Computed values

## the product complex of the gas-phase ligand exchange Ni(CH2CHCH2)2 + SiCl(CH3)3 → Ni(CH2CHCH2)Cl + Si(CH2CHCH2)(CH3)3, singlet
ωB97X-D3(BJ) results
Si-C internuclear distance for the bond formed in going from reactants to products: 1.89 Å
Mayer bond index of the Si-C bond that the reaction creates: 1.02

## the second transition state in the aqueous cleavage of the Si-C bond of SiF3-CH2CH2SiH3 (a cluster model of SiC or SiCO) by F⁻, 3 further explicit waters, etchant at 1 mol/L, associative path; at this point: Si-C breaks and H transfer
B3LYP-D4/C-PCM results
Si–C(leaving group) distance: 2.189 Å
magnitude of the unstable-mode frequency: 1506 cm^-1

## second transition state in the aqueous cleavage of the Si-C bond of Si(OH)F2-CH2SiH3 (a cluster model of SiC or SiCO) by OH⁻ with N(CH3)4⁺, 3 further explicit waters, etchant at 1 mol/L, its parts already together, associative path; at this point: Si-C breaks and H transfer
B3LYP-D4/C-PCM results
Si–C(leaving group) distance: 2.714 Å
magnitude of the unstable-mode frequency: 346 cm^-1

## intermediate in the aqueous cleavage of the Si-C bond of Si(OH)2F-CH3 (a cluster model of a low-k organosilicate) by water (helped by NH3), 3 further explicit waters, etchant at 1 mol/L, associative path; at this point: adduct
B3LYP-D4/C-PCM results
Si–C(leaving group) distance: 1.875 Å